CdHg2Se3 [Cmc21] by Stillinger-Weber (force field) → B_0 52 GPa
Ga₄AsBi₃ [P4̄3m] by DFT (PBEsol) → B_0 46 GPa
SrCaZn₂Cl₈ [I4̄] by DFT (PBEsol) → B_0 39 GPa
TaW3Mo3Al [R3] by PET-OMAD-S (machine-learned potential) → B_0 246 GPa
Hg₂Zn₂Se₃Te [P4̄m2] by DFT-LDA → B_0 60 GPa
YAgS₂ [P3̄m1] by DFT (PBEsol) → B_0 74 GPa
CaGeSe₂ [Pm] by DFT (PBEsol) → B_0 44 GPa
Ba₂SiS₂Se₂ [P2₁/m] by PET-OMat-S (machine-learned potential) → B_0 27 GPa